First-principles data

Q: What does PET-OMat-S (machine-learned potential) give for GePtTi (P4̄3m, no. 215)?
A: The formation energy is -0.63 eV/atom.

Task: estimate the SevenNet-0 (machine-learned potential) result for Ca4Hf3RuO12 (P4/mmm).
Answer: formation energy -2.88 eV/atom